Calculated properties

Task: estimate the PBEsol result for the band of the Si-O stretch of O bonded to Ru and Si (one mode per cell) at the reacting site after the step O-H* + RuCpEt(CO)2 → O-Ru(C5H5)(CO)2* + C2H6 on α-cristobalite SiO2(101) with 4.9 single silanols per nm² (1.6 nm² cell) (remark: such values missed their lab check in r2SCAN+rVV10; the product may have lower forms).
Answer: ν̃_harm 969 cm⁻¹